First-principles data

free-standing HfO₂ slab (parent phase: polar orthorhombic Pca21, orientation: (011), cation layers: 8), spontaneous polarization along c, positive termination gains 1 Cl⁻ and negative termination gains 1 H⁺, both per 37 Å² by r2SCAN+rVV10 (remark: not checked against measurements; the bare film is only metastable; sensitive to the arrangement of H) => ionisation energy change ΔIE from the bare film (bulk band-edge reference, two-face average) 1.19 eV
α-GeSe [Pnma], Si on Se's site by r2SCAN+rVV10 with HSE06 band edges (remark: a charge may not be stable) => (2+/0) defect level above the top of the valence band 0.20 eV, (2+/0) defect level below the bottom of the conduction band 1.15 eV
gaseous GaHMe, name: hydrido(methyl)gallium by binary-encounter-Bethe (BEB) theory on G0W0 levels//ωB97X-D3(BJ) (remark: not checked against measurements) => electron energy at the ionization cross section maximum 68 eV
formation of Al(CH₃CH(CH₂)CH₃)2I* and TiI₃* from Al(CH₃CH(CH₂)CH₃)2* and TiI₄* on the Al termination of Al₃Ti(110) by rev-vdW-DF2 (remark: this method missed its lab check) => energy barrier measured from the isolated adsorbed reactants 0.63 eV
alpha-quartz silica [P3₂21, No. 154], complex of an aluminum dopant on a silicon site and a carbon dopant on a silicon site, spin magnetic moments of 2 and 1 μB in charge states +1 and 0, respectively by HISS (remark: the carrier changes its orbital on the way; such barriers missed their lab check, and real ones can be far lower) => non-radiative hole-capture barrier by Marcus theory, starting from charge state 0 0.04 eV
CH₃N(CH₂)CHCH(a) → CH₃N(CH)CHCH(a) + H(a) on CoSi₂(110)-Co/Si by rev-vdW-DF2 => transition-state C–H bond length for the bond being broken 1.63 Å, ν‡ (magnitude of the imaginary frequency, fixed slab) 738 1/cm, net adsorbate charge at the transition state from Bader analysis -1.27 e, ZPE difference between transition state and initial state -0.12 eV
1L MoS₂, adsorbed hydrogen at an areal density of 5.7 atoms/nm², reaction H(g) → H(surface), 1.40 nm² surface cell by HSE06//r2SCAN+rVV10 (remark: not checked against measurements; a rebuilt layer, which a real surface needn't reach) => average reaction energy from zero to this coverage -1.19 eV
BN [F-43m], vacancy of N, net spin 0 μB at charge +1 and 1 μB at charge 0 by HISS (remark: such values missed their lab check) => photon energy of vertical emission on electron capture at charge +1, if radiative 0.69 eV, vertical photoionisation energy for electron release from charge state 0 2.57 eV, vertical emission energy for radiative hole capture at charge state 0 4.08 eV, E_abs for hole photoemission to the valence band from q = +1 (vertical) 5.97 eV
MoO₂Br₂* → MoO₂Br* + Br* on H-precovered, Si-terminated tetragonal MoSi₂(112) (7.3 H/nm²), surface cell area 1.24 nm² by harmonic transition-state theory on optB88-vdW//rev-vdW-DF2 (remark: the same calculation in rev-vdW-DF2 missed its lab check on clean surfaces' barriers; the saddle has no imaginary mode on a rigid slab; the surface itself rearranges; the layer rearranges into a higher form than its reference, and a lower one may exist; may be too fast, as any rise to the separated fragments isn't counted) => log10 γ (reaction probability per gas-phase collision with the surface, no blocking by the layer, 300 °C) 0.0
the reaction HCOOH* → COOH* + H* on Rh(211) precovered with 2.8 CH2CHCH2 per nm², 1.07 nm² cell by rev-vdW-DF2 (remark: the layer rearranges into a higher form than its reference, and a lower one may exist) => transition-state C–H bond length for the bond being broken 1.43 Å, ν‡ (magnitude of the imaginary frequency, fixed slab) 440 1/cm, net adsorbate charge at the transition state from Bader analysis -0.35 e, ZPE difference between transition state and initial state -0.10 eV
gaseous CF3CH2CHF2, name: 1,1,1,3,3-pentafluoropropane by binary-encounter-Bethe (BEB) theory on G0W0 levels//ωB97X-D3(BJ) (remark: not checked against measurements) => total ionisation cross section σ_ion for 15 eV electrons 0.0813 Å², total ionisation cross section σ_ion for 20 eV electrons 1.37 Å², total ionisation cross section σ_ion for 30 eV electrons 4.86 Å², total ionisation cross section σ_ion for 50 eV electrons 8.87 Å², total ionisation cross section σ_ion for 70 eV electrons 10.6 Å², total ionisation cross section σ_ion for 100 eV electrons 11.4 Å²
Si2Cl6 adsorbed on Si-terminated C54-TiSi2(111) precovered with 8.8 CH3 per nm², 1.36 nm² cell by RPBE//rev-vdW-DF2 (remark: the same calculation in rev-vdW-DF2 missed its lab check on clean surfaces; the surface itself rearranges; may include a further rebuilding of the surface) => chemisorption or physisorption energy (negative if bound) 0.27 eV, ΔE_ads relative to the clean surface (positive = weaker adsorption) -0.11 eV